r²SCAN gives W substituting for Mo at the coincidence interface of tetragonal MoSi2(110) with Ti-terminated TiN(111) (one solute atom per 0.71 nm², matched at 4:9 surface cells, rotated by 0.1°, TiN strained by 0.9% and 0.6%) (remark: not checked against measurements; an idealized interface, with no sites tried inside the TiN) a segregation energy from a substitutional site in bulk MoSi2 (negative if bound) (most stable site) of -0.05 eV.